According to DD-PBE0 on HSE06 geometries, Rh substituting for Mg in B1 magnesium oxide (charge 0, spin 1/2, about D4h symmetry, nucleus: O with 5 Mg at 1.98 to 2.09 Å and 1 Rh at 2.28 Å, 2.28 Å from the atom with the most spin, mean of 2 alike) has a Fermi contact hyperfine coupling a_iso of ¹⁷O of -78.3 MHz, an anisotropic part b of the ¹⁷O hyperfine interaction (A∥ = a_iso + 2b) of -14.8 MHz, a ¹⁷O quadrupole coupling constant of -1.00 MHz and an atomic spin population (Voronoi partitioning) of 0.088 electrons.

According to DFT-PBEsol, the band of the bend of CH bonded to two C and Cu (mixed with the C-C stretch of CH bonded to two C and Cu; C-C stretch of CH bonded to two C; the highest in wavenumber of 8 such; 2 modes per cell) at the reacting site after the step RuCp2 → Ru(C5H5)* + C5H5* on pristine Cu(111) (0.9 nm² cell) (remark: not checked against measurements; the product may have lower forms) has a surface-normal component of the infrared intensity per cell of 0.0 km/mol.

At the DD-PBE0 on HSE06 geometries level, a complex of B substituting for Ga and Cd substituting for Ga in α-gallium nitride (charge 0, spin 1/2, about C1 symmetry, nucleus: Ga with 4 N at 1.91 to 2.04 Å, 2.04 Å from the atom with the most spin) shows a C_Q(⁶⁹Ga) of 23.4 MHz and an atomic spin population (Voronoi partitioning) of -0.005 electrons.

According to hybrid DFT (HSE06), Zr on Y's site next to interstitial O in cubic Y2O3 (space group Ia-3) (charge 0, spin 1/2, on the Y site with 6 O at a mean 2.28 Å, about C1 symmetry, nucleus: Y with 6 O at 2.25 to 2.30 Å, 4.15 Å from the atom with the most spin) (remark: this charge is never the stable one; the isotropic part lacks core polarization) has an isotropic HFCC of ⁸⁹Y of -4.01 MHz and a ⁸⁹Y dipolar hyperfine coupling constant T (A∥ = A_iso + 2T) of -1.53 MHz.

According to r²SCAN with a full core hole, the mean spectrum of 8 random O atoms in amorphous InZnO_x (In/Zn = 1/5) (defect-free, quenched sample 1, 1 eV broadening, energy scale calibrated to ZnO's measured peak) (remark: such values missed their lab check; a learned potential made the glass) has an O K-edge onset energy (σ = 0.25 Mb) of 531.91 eV, an O K-edge absorption centroid position in the 528–548 eV window of 538.53 eV and an E_peak of the O K-edge absorption (single peak) of 534.8 eV.

At the hybrid DFT (HSE06) level, Sc substituting for Al in rhombohedral perovskite lanthanum aluminate (in its lowest form at each charge) (remark: rough, as the host's stress is far from linear; it may have changed its form; not checked against measurements) shows a formation energy at -2% (001) biaxial strain relative to the unstrained crystal, q = 0 of 485 meV.

According to RPBE, B diffusion along the Σ9 (114)[1-10] symmetric tilt grain boundary in bcc Mo (remark: the same calculation in r2SCAN missed its lab check) has a migration activation energy E_m of the B interstitial along [11̄0] of 1.82 eV and a migration activation energy E_m of the B interstitial along [221̄] of 3.30 eV.

At the DFT (r2SCAN) level, an O atom (bonded to 1 In, 1 Ga and 1 Zn; 2.90 Å from the defect) at an O vacancy holding one H (charge -1; as H on metal; the missing O was bonded to 2 In, 1 Ga and 1 Zn; nearest metals In at 1.7 Å, Zn at 2.2 Å, Ga at 2.3 Å, In at 3.1 Å and Ga at 3.4 Å) in amorphous InGaZnO_x (In/Ga/Zn molar ratio 2/3/1) (remark: such values missed their lab check; a learned potential made the glass; it may ionize in a larger cell; metals trap two of the electrons, and in HSE06 such forms are almost never as stable as charge +1) shows an oxygen-17 quadrupolar coupling C_Q of 4.88 MHz and an asymmetry parameter of the nuclear quadrupole interaction of 0.17.

According to DFT (r2SCAN), tetragonal (P42/nmc) ZrO2 with La on 9.38% of the cation sites and V on 9.38% of the cation sites (stress-free, one quasi-random Zr26La3V3O64 cell) (remark: not checked against measurements; the tetragonal cell is distorted, and is tetragonal only on average) has a pseudocubic short-axis length of 5.149 angstrom, a b_pc (a_pc ≤ b_pc ≤ c_pc) of 5.176 angstrom and a largest pseudocubic lattice parameter of 5.255 angstrom.

At the harmonic transition-state theory on optB88-vdW//rev-vdW-DF2 level, the reaction HCOOH* → HCO* + OH* on Ir(111) precovered with 1.9 (MeCp) per nm² (1.61 nm² cell) (remark: the same calculation in rev-vdW-DF2 missed its lab check on clean surfaces' barriers; any barrier to entering the layer is left out) shows a log10 of the probability of reaction per impinging gas molecule at 300 °C, provided the layer does not block it of -1.8.

At the r²SCAN+rVV10 level, the band of the rock of CH3 bonded to N (the 2nd highest in wavenumber of 3 such; 2 modes per cell) at the reacting site after the step O-SiMe3* + ZrCp(NMe2)3 → O-Zr(C5H5)(NMe2)2* + SiMe3(NMe2) (earlier: SiMe3(NMe2) binds at O-H and loses NMe2 as HNMe2) on α-cristobalite SiO₂(101) slab bearing 4.9 single silanols (≡Si-OH) per square nanometer of surface (1.6 nm² cell) (remark: not checked against measurements; the product may have lower forms) shows a surface-normal component of the infrared intensity per cell of 15 km/mol.

At the PBEsol + Landauer transport level, Sn substituting for Ti at the (131) twin boundary in C54 TiSi2 (2.74 solute atoms per nm², with a the shortest axis and c the longest) (remark: the same calculation in r2SCAN missed its lab check on pure metals' clean boundaries; the solute changed the boundary's structure; may not be converged) shows an excess specific resistance relative to the clean boundary of 0.3 fΩ m², a RA of 2.22 fΩ m², a mean reflection coefficient for electrons of 58.0 % and a Landauer–Büttiker conductance per unit area of 0.2611 ×10¹⁵ S/m².